First-principles data

clean (0001) facet of α-phase Al2O3, ordered monolayer of the carboxylic acid C9H18O2 (R-COOH → RCOO* + H*, R = octyl, H* on a surface anion), packing density 5.11 molecules/nm², 1 per supercell by BEEF-vdW on rev-vdW-DF2 geometries (remark: this kind of calculation missed its lab check; such changes were mostly too negative) -> coating-induced work function change Δφ from the vacuum level shift under flat-band conditions -0.33 eV
gaseous AlClI, name: chloroiodoaluminium by binary-encounter-Bethe (BEB) theory on Hartree-Fock orbitals with an ωB97M-V threshold (remark: not checked against measurements) -> electron-impact total ionization cross section (TICS) at 10 eV 0.303 Å², electron-impact total ionization cross section (TICS) at 12 eV 1.13 Å², electron-impact total ionization cross section (TICS) at 15 eV 3.10 Å², electron-impact total ionization cross section (TICS) at 20 eV 6.15 Å², electron-impact total ionization cross section (TICS) at 30 eV 9.47 Å², electron-impact total ionization cross section (TICS) at 50 eV 11.4 Å²
SiO2-on-Si(001) system compressed by 1.5% along both in-plane axes, interstitial H (charge +1; 0.5 Å into the amorphous SiO2 from the interface; nearest its centre are H at 0.0 Å, Si at 1.5 Å and O at 2.4 Å) in a stack by PBEsol on HSE06 geometries (remark: atoms' shifts narrowly missed their lab check; one small model of the interface; includes a wider rearrangement of the stack) -> Si 2p ΔBE due to the defect (initial state, single atom, r = 3.0 Å from the defect centre) 0.94 eV, Si 2p ΔBE due to the defect (initial state, single atom, r = 3.1 Å from the defect centre) 1.42 eV, O 1s ΔBE due to the defect (initial state, single atom, r = 3.1 Å from the defect centre) 0.32 eV, mean initial-state Si 2p core-electron binding energy shift (ΔCEBE) induced by the defect on 2 atoms lying 3.2 Å from its centre 0.34 eV, O 1s ΔBE due to the defect (initial state, single atom, r = 3.4 Å from the defect centre) 0.32 eV, Si 2p ΔBE due to the defect (initial state, single atom, r = 3.4 Å from the defect centre) 0.36 eV
gas-phase reaction Ti(NEtMe)4 → Ti(NEtMe)3 + NEtMe by ωB97M-V//PBE0-D3(BJ) (remark: not checked against measurements) -> bond dissociation energy at 298 K (as an enthalpy) 315.1 kJ mol⁻¹, reaction Gibbs free energy at 298 K and 1 bar 253 kJ mol⁻¹, reaction Gibbs free energy at 500 K and 1 bar 211 kJ mol⁻¹, reaction Gibbs free energy at 700 K and 1 bar 168 kJ mol⁻¹
monoclinic hafnium(IV) oxide (No. 14), substitutional Al on the Hf site (AlHf), most stable configuration of each charge state by HSE06 (remark: not checked against measurements) -> relaxation volume in charge state -1 with the Fermi level at the valence band maximum -4.4 Å³, Ω_rel for q = -1 with E_F at the conduction-band minimum -4.5 Å³, strain derivative of the defect formation energy, dE_f/dε, for biaxial tension in the (001) plane, q = -1, E_F at the VBM 140 meV/%, dE^f/dε under [100] uniaxial tension, charge state -1, E_F = E_V -3 meV/%
dissociation of adsorbed CH2CO into adsorbed CH2C and O on Cu(111) by harmonic transition-state theory on RPBE//rev-vdW-DF2 (remark: the reactant is unbound in this method, so this means little) -> log10(k_f/s⁻¹) at 200 °C -6.1, log10(k_f/s⁻¹) at 300 °C -3.1, log10(k_f/s⁻¹) at 400 °C -0.9
NO-covered Al/Ni-terminated NiAl(110), 0.94 nm² surface supercell by optB88-vdW//rev-vdW-DF2 (remark: not checked against measurements) -> mean energy of adsorption per adsorbed species at 17.0 nm⁻² (more negative = stronger binding, zero = unbound) -1.16 eV
gas-phase dissociative ionization e⁻ + Cu(NEtMe) → Cu + NEtMe⁺ (rearranged) + 2 e⁻ by CCSD(T)//ωB97X-D3(BJ) (remark: not checked against measurements) -> thermochemical threshold at 0 K 7.38 eV
a-InGaZnO4, In atom (neighbours O at 2.05, 2.07, 2.14, 2.15 and 2.27 Å; nearest metal Ga at 3.04 Å; 5.32 Å from the defect) at an O vacancy (charge +1; the missing O was bonded to 2 In and 1 Ga; nearest metals In at 1.9 Å, In at 2.0 Å, Ga at 2.6 Å, Ga at 2.7 Å and In at 3.5 Å) by r²SCAN (remark: a learned potential made the glass) -> local s spin magnetization inside the PAW sphere 0.004 electrons, p-projected spin density integrated over the atomic PAW sphere 0.003 electrons, spin-up minus spin-down d occupation in the atom's PAW sphere 0.001 electrons
hydroxyl-terminated bixbyite In2O3(111) with 3.4 bridging OH groups per square nanometer, band of the antisymmetric deformation of CH3 bonded to Si (6 modes per cell) at the reacting site after the step O-H* + SiMe3(NMe2) → O-SiMe3* + HNMe2, 1.8 nm² supercell by GGA-PBEsol (remark: not checked against measurements; the product may have lower forms) -> infrared band strength per cell for out-of-plane polarisation 9.3 km/mol
the gas-phase dissociation Be(OH)2 → Be(OH) + OH by r2SCAN-D4//ωB97X-D3(BJ) (remark: not checked against measurements) -> ΔE_diss(0 K) 5.65 eV
Cu(acac)2 adsorbed on Al-terminated θ-CuAl2(001), acac: acetylacetonate by RPBE//rev-vdW-DF2 (remark: the same calculation in rev-vdW-DF2 missed its lab check on binding energies; a bond is so stretched that an adsorbate may be little more than its pieces) -> ΔG of adsorption at 200 °C and a pressure of 10 Pa, harmonic adsorbate model -0.57 eV, ΔG of adsorption at 300 °C and a pressure of 10 Pa, harmonic adsorbate model -0.25 eV, ΔG of adsorption at 400 °C and a pressure of 10 Pa, harmonic adsorbate model 0.07 eV